Computed values

NaGeCl3 (R3c, no. 161), (0001) in-plane biaxial strain of +0.75%; r²SCAN+D3(BJ)-ATM (remark: without LO-TO splitting); ω_max(Γ) 301 cm-1
Li2PbGeTe4 (I-42m, no. 121); mBJ; average electron effective mass 1.05 m_e
ordered NiSn0.5Ge1.5 (Pn-3m, no. 224); AM05; ΔE_mix vs. Fm-3m NiSn2 and Fm-3m NiGe2 40.63 meV per atom
Al3PSb2 (P3m1); HSE; calculated direct gap Eg,dir 1.003 eV
Cd2HgZnTe4 (Cm); GGA-PBEsol (remark: without LO-TO splitting); ω_max(Γ) 174 cm-1
Ca3BeN2O (P4/mmm, no. 123); SevenNet-0 (machine-learned potential); formation energy from the elements -1.56 eV atom⁻¹
NbW2Au3 (P4/mmm, no. 123); GGA-PBEsol; bulk modulus B 242 GPa
In2Sn (P63/mmc); MACE-MPA-0 (machine-learned potential); minimum optical phonon frequency ω_min at the Γ point (imaginary modes negative) 12.61 cm-1